DFT results

According to DFT (PBEsol), TlAlNP (R3m) (at 3 GPa) has a mass per unit volume of 6.940 g/cm^3, a mean nearest-neighbour distance of 2.156 Å and an average distance from the Al site to its 4 nearest neighbors of 1.989 Å.
According to DFT (PBE), rhombohedral VCr2N3 (No. 155) has a mass per unit volume of 6.610 g/cm^3, a mean nearest-neighbour distance of 2.030 Å, a lattice parameter a of 4.680 Å, a c of 7.824 Å and an average distance from the Cr site to its 6 nearest neighbors of 2.033 Å.
According to DFT (PBE), tetragonal Au9InSnSb (No. 99) has a mass per unit volume of 15.08 g/cm^3, a mean nearest-neighbour distance of 2.984 Å, a lattice parameter a of 4.219 Å, a c of 13.16 Å and an average distance from the Au site to its 12 nearest neighbors of 3.024 Å.
Experiment gives WSi2 (MoSi2 type (C11b), I4/mmm) a density of 9.75 g/cm³ (X-ray density). According to DFT (PBE), cubic WSi2 (No. 225) has a mass per unit volume of 7.785 g/cm^3, a mean nearest-neighbour distance of 2.552 Å, a lattice parameter a of 5.894 Å and a shortest interatomic distance involving W of 2.552 Å.